Simulation summary

PBEsol+DMFT run on rutile vanadium dioxide finished: largest lasting moment of a d shell in the paramagnet = 0.650 μB, largest instantaneous moment of a d shell = 1.574 μB, mass enhancement of the quasiparticles = 2.019
PBEsol+DMFT run on Mn2Ir3Zn (space group P4/mmm) (remark: not the ground state) finished: largest lasting moment of a d shell in the paramagnet = 1.281 μB, largest instantaneous moment of a d shell = 2.388 μB, mass enhancement of the quasiparticles = 2.248
PBEsol+DMFT run on Ta3MnO8 (space group Cm), fixed V3MnO8 cell finished: largest lasting moment of a d shell in the paramagnet = 4.606 μB, largest instantaneous moment of a d shell = 4.653 μB
PBEsol+DMFT run on MnFeGe2 (space group P4/mmm), -1.5% biaxial strain in the (100) plane finished: largest lasting moment of a d shell in the paramagnet = 0.679 μB, largest instantaneous moment of a d shell = 2.017 μB, mass enhancement of the quasiparticles = 1.633
PBEsol+DMFT run on PdCuPSeS (space group Cmc21) finished: largest lasting moment of a d shell in the paramagnet = 0.010 μB, largest instantaneous moment of a d shell = 0.921 μB, mass enhancement of the quasiparticles = 1.019
PBEsol+DMFT run on WMo2TaO8 (space group P2/m), under +3.38% shear between [100] and [001] finished: largest lasting moment of a d shell in the paramagnet = 0.516 μB, largest instantaneous moment of a d shell = 1.751 μB, mass enhancement of the quasiparticles = 1.460
PBEsol+DMFT run on Ta3Ru4Zn (space group R-3m) finished: largest lasting moment of a d shell in the paramagnet = 0.082 μB, largest instantaneous moment of a d shell = 1.477 μB, mass enhancement of the quasiparticles = 1.095
PBEsol+DMFT run on MnFe3Co2Pt4 (space group Pmm2) finished: largest lasting moment of a d shell in the paramagnet = 3.393 μB, largest instantaneous moment of a d shell = 3.604 μB
PBEsol+DMFT run on Nd2MnReSi2 (space group P-4m2), fixed Nd2MnReGe2 cell finished: largest lasting moment of a d shell in the paramagnet = 2.562 μB, largest instantaneous moment of a d shell = 2.960 μB
PBEsol+DMFT run on Ta4Pt5Pd (space group P4/mmm), under uniaxial strain of +1.5% in the [100] direction finished: largest lasting moment of a d shell in the paramagnet = 0.026 μB, largest instantaneous moment of a d shell = 0.683 μB, mass enhancement of the quasiparticles = 1.007
PBEsol+DMFT run on HfNbSnS6 (space group P312) finished: largest lasting moment of a d shell in the paramagnet = 0.133 μB, largest instantaneous moment of a d shell = 1.653 μB, mass enhancement of the quasiparticles = 1.091
PBEsol+DMFT run on Sc2Ti6AsP3 (space group Amm2) finished: largest lasting moment of a d shell in the paramagnet = 0.232 μB, largest instantaneous moment of a d shell = 1.653 μB, mass enhancement of the quasiparticles = 1.226
PBEsol+DMFT run on C6H16CoN10O8 (space group P-1) finished: largest lasting moment of a d shell in the paramagnet = 2.883 μB, largest instantaneous moment of a d shell = 2.904 μB
PBEsol+DMFT run on Pt3Ir2Co5 (space group P3m1) finished: largest lasting moment of a d shell in the paramagnet = 1.209 μB, largest instantaneous moment of a d shell = 1.766 μB, mass enhancement of the quasiparticles = 2.375
PBEsol+DMFT run on BaOsFeO6 (space group P-31m) finished: largest lasting moment of a d shell in the paramagnet = 2.961 μB, largest instantaneous moment of a d shell = 3.213 μB
PBEsol+DMFT run on Mo2Au (space group I4/mmm) finished: largest lasting moment of a d shell in the paramagnet = 0.072 μB, largest instantaneous moment of a d shell = 1.777 μB, mass enhancement of the quasiparticles = 1.122